| Compound | Case | Method | Remark | Result |
|---|---|---|---|---|
| gaseous InBr3(NH3) | - | PBE0-D3(BJ) | - | coordination bond length In-Br, central atom to ligand 2.472 angstrom; coordination bond length In-N, central atom to ligand 2.295 angstrom; partial charge on the central In from IAO population analysis 0.80 e; Bader charge of the central In atom 1.50 e |
| SiH(NMe2)3 adsorbed on amorphous SiO2 with 4.1 Si-CH3 per nm² | molecularly adsorbed at 0.69 per nm² | r2SCAN+rVV10 | one small patch, and a learned potential made the glass | minimum nonbonded H(ads)···O(surf) distance 2.50 angstrom |
| Ir | substitutional Au | RPBE | the same calculation in PBEsol missed its lab check | principal value of the isotropic elastic dipole tensor, P (positive = expansive) 6.7 eV |
| reaction of gaseous Mo(C6H6)2 with 2/3 Si3H8(g) to give solid MoSi2, 2 C6H6(g) and 8/3 H2(g) | - | r2SCAN+rVV10//rev-vdW-DF2 | this method missed its lab check, putting depositions too far uphill | ΔEel for the reaction -3.45 eV; ΔG at 200 °C with each gas at 1 bar -5.14 eV; ΔG at 300 °C with each gas at 1 bar -5.47 eV; ΔG at 400 °C with each gas at 1 bar -5.80 eV |
| a-Al2O3/a-InGaZnO4 stack | O atom (bonded to 3 Al at 1.79 to 1.82 Å; 4.4 Å from the defect's centre; 0.8 Å into the amorphous Al2O3 from the interface) at an O vacancy (charge 0; 5.1 Å into the amorphous Al2O3 from the interface) in a stack | r2SCAN ΔSCF on HSE06 geometries | atoms' shifts narrowly missed their lab check; one small model of the interface | O 1s core-level shift (CLS) referenced to the same atom in the defect-free cell -0.14 eV |
| amorphous MgSiO3 | reaction Si-O + HF → Si-F + H-O of one molecule with one Si-O bond, at one 1.7 Å bond picked as typical, with the attacked Si bonded to 4 O, and the leaving O to 2 Si and 1 Mg at angles of 110° and 111° to the bond | rev-vdW-DF2 on r2SCAN+rVV10 geometries | not checked against measurements; a learned potential made the glass; the search is unsure in glasses with a metal | relative energy ΔE of the reactant complex (free gas + empty glass = 0) 1.37 eV |
| isolated neutral K–Ba atom pair | most stable electronic state found, E = 0 for the dissociated atoms | scalar-relativistic ωB97M-V | not checked against measurements | interaction energy at a separation of 0.6 Å 1032.0 eV; interaction energy at a separation of 0.7 Å 625.9 eV; interaction energy at a separation of 0.8 Å 406.3 eV; interaction energy at a separation of 0.9 Å 276.8 eV; interaction energy at a separation of 1 Å 193.1 eV; interaction energy at a separation of 1.1 Å 134.4 eV |
| the Ru vacancy on Si-terminated CsCl-type RuSi(210) | ideal cut, lowest-energy termination | PBEsol + transition-state theory with r2SCAN vibrations | the same calculation in r2SCAN missed its lab check on pure metals' adatoms; this ideal face wouldn't be stable in equilibrium | log10 of the surface-defect hopping diffusivity in cm²/s at 300 °C, parallel to [001] -11.8 |
| Mo_3 on clean rutile TiO2(110) | lowest in energy among the flat-lying isomers | r2SCAN+rVV10 | depends on the slab's thickness | min. d(Mo–Mo), intracluster 2.31 angstrom; nearest-neighbour distance to surface O 2.01 angstrom; total Bader charge of the cluster 1.95 e; net Hirshfeld spin moment of the cluster 1.1 μ_B; adhesion energy of the cluster to the support, without cluster relaxation energy (positive = attractive) 6.36 eV |
| reaction Ru(CH2CHCHCH2)(PhEt)(g) + 11/2 O2(g) → Ru(s) + PhEt(g) + 4 CO2(g) + 3 H2O(g) | PhEt: ethylbenzene | CCSD(T) with measured sublimation enthalpies | - | ΔHr at 298 K -25.73 eV |
| amorphous In-Ga-Zn-O (In:Ga:Zn = 1:1:4) | O atom (bonded to 1 In and 3 Zn; 2.61 Å from the defect) at interstitial H (charge -1; as a hydroxyl; nearest metals Zn at 2.2 Å, Zn at 2.4 Å, Zn at 2.4 Å, Ga at 2.6 Å and In at 2.9 Å) | HSE06 on r2SCAN geometries | such values missed their lab check; a learned potential made the glass; it may ionize in a larger cell; metals trap two of the electrons, and in HSE06 such forms are almost never as stable as charge +1 | ¹⁷O quadrupole coupling C_Q (eQV_zz/h) -1.69 MHz |
| the aqueous cleavage of the Si-O bond of SiF3-OSi(OH)F2 (a cluster model of SiO2) by HF | 3 further explicit waters, etchant at 1 mol/L, associative path | ωB97M-V/SMD//B3LYP-D4 | this method missed its lab check | relative electronic energy of the pre-reactive complex (separated reactants set to zero) -41.4 kJ/mol; electronic energy of the first saddle point (Si–F bond making with H transfer) relative to the separated-reactant asymptote -38.6 kJ/mol; electronic energy of formation of the first intermediate (adduct) from the isolated reactants -82.4 kJ/mol; Eel(TS2, Si–O forming) − Eel(separated reactants) -61.8 kJ/mol; relative electronic energy of the second intermediate (adduct, separated reactants set to zero) -75.0 kJ/mol; E_elec(TS3, H transfer) − ΣE_elec(isolated reactants) -73.1 kJ/mol |
| low-density a-InGaZnO4 model with ρ = 5.53 g·cm⁻³ | Ga atom (neighbours O at 1.83, 1.83 and 1.88 Å; nearest metal Ga at 2.64 Å; 4.57 Å from the defect) with the most spin in its sphere at an O vacancy holding one H (charge 0; as H on metal; the missing O was bonded to 1 In and 2 Ga; nearest metals Ga at 1.6 Å, In at 2.1 Å, Ga at 2.4 Å, In at 3.5 Å and Zn at 3.5 Å) | HSE06 on r2SCAN geometries | not checked against measurements; a learned potential made the glass; this method's Ga and In couplings were 30 to 70% too small in two measured radicals; the isotropic part lacks core polarization; this form is never the stable one in HSE06 | isotropic hyperfine coupling a_iso of gallium-69 1380 MHz; principal value of A(⁶⁹Ga) with the smallest magnitude 1315 MHz; ⁶⁹Ga hyperfine principal value (intermediate in magnitude) 1318 MHz; principal ⁶⁹Ga HFCC (largest in magnitude) 1508 MHz |
| reaction [Y(H2O)8]³⁺ + C3H2O4²⁻ ⇌ [Y(C3H2O4)(H2O)5]⁺ + 3 H2O in aqueous solution | ligand, in any protonation state: malonate | ωB97M-V/SMD//B3LYP-D4 with 12 explicit outer waters | this method missed its lab check; the method's mean absolute error on like measurements is 1.8 log units | log₁₀ K_bind (25 °C) 7.7; standard Gibbs free energy of reaction at 25 °C -43.8 kJ/mol |
| amorphous In-Ga-Zn-O (In:Ga:Zn = 2:2:1) | Ga atom (bonded to 5 O; 3.86 Å from the defect) at interstitial H (charge -1; as H on metal; nearest metals In at 1.7 Å, In at 3.1 Å, In at 3.2 Å, Ga at 3.4 Å and Ga at 3.5 Å) | HSE06 on r2SCAN geometries | such values missed their lab check; a learned potential made the glass; usually not the lowest form at this charge; includes a lasting rearrangement of the glass | ⁷¹Ga quadrupole coupling constant (C_Q) 15.9 MHz |
| amorphous In-Ga-Zn-O (In:Ga:Zn = 5:1:6) | Zn atom (bonded to 4 O; 3.13 Å from the defect) at interstitial H (charge -1; as H on metal; nearest metals Zn at 1.7 Å, In at 2.0 Å, In at 2.8 Å, In at 3.0 Å and Zn at 3.1 Å) | HSE06 on r2SCAN geometries | such values missed their lab check; a learned potential made the glass; usually not the lowest form at this charge | ⁶⁷Zn quadrupole coupling C_Q (eQV_zz/h) 18.5 MHz |